Within r²SCAN on HSE06 geometries, a defect pair of aluminum replacing boron and aluminum replacing boron in h-BN (at the measured lattice, charge +1, spin 1/2, about C2 symmetry, nucleus: B with 3 N at 1.43 to 1.47 Å, 3.89 Å from the atom with the most spin, mean of 2 alike) (remark: in a test radical the isotropic part was over 25% off the all-electron value) is found to have a ¹¹B Fermi contact term A$_{iso}$ of 1.37 MHz and an axial part b of the boron-11 hyperfine tensor (where A∥ = a + 2b) of 1.60 MHz.